LDA gives Hf-substituted anatase TiO<sub>2</sub> (1 Hf on Ti sites per 8 formula units) ((001) film at 0% biaxial strain, space group P-42m, the ideal anatase cell's axes a ≤ b) (remark: the same calculation in r2SCAN+rVV10 missed its lab check; r2SCAN+rVV10 missed a lab check of how strain shifts anatase's soft mode) a soft-mode frequency along a of 109 cm-1, a soft-mode frequency along b of 109 cm-1, a soft-mode frequency along c of 308 cm-1, a soft-mode share of the ionic permittivity along a of 0.18, a soft-mode share of the ionic permittivity along b of 0.18 and a soft-mode share of the ionic permittivity along c of 0.39.
r²SCAN+rVV10 predicts that rock-salt MgO ((001) film at -1% biaxial strain, space group I4/mmm, pseudocubic axes a ≤ b) (remark: this method missed its lab check; r2SCAN+rVV10 missed a lab check of how strain shifts anatase's soft mode) has a soft-mode frequency along a of 446 cm-1, a soft-mode frequency along b of 446 cm-1, a soft-mode frequency along c of 388 cm-1, a soft-mode share of the ionic permittivity along a of 1, a soft-mode share of the ionic permittivity along b of 1 and a soft-mode share of the ionic permittivity along c of 1.
r²SCAN+rVV10 predicts that perovskite SrTiO3 with 1 Mg for Ti and 1 O vacancy in 8 formula units (lowest arrangement found, stress-free, space group P1, pseudocubic axes a ≤ b ≤ c) (remark: this method missed its lab check; the cell is polar, so this may be a frozen ferroelectric's response; its symmetry isn't settled; omits the quantum motion that keeps real SrTiO3 non-polar) has a soft-mode frequency along a of 91 cm-1, a soft-mode frequency along b of 70 cm-1, a soft-mode frequency along c of 16 cm-1, a soft-mode share of the ionic permittivity along a of 0.63, a soft-mode share of the ionic permittivity along b of 0.24 and a soft-mode share of the ionic permittivity along c of 0.40.
LDA gives SrZrO<sub>3</sub> crystallized in a perovskite lattice ((110) film at +2% biaxial strain, space group Pnma, pseudocubic axes a ≤ b) (remark: the same calculation in r2SCAN+rVV10 missed its lab check; r2SCAN+rVV10 missed a lab check of how strain shifts anatase's soft mode) a soft-mode frequency along a of 143 cm-1, a soft-mode frequency along b of 143 cm-1, a soft-mode frequency along c of 108 cm-1, a soft-mode share of the ionic permittivity along a of 0.15, a soft-mode share of the ionic permittivity along b of 0.15 and a soft-mode share of the ionic permittivity along c of 0.41.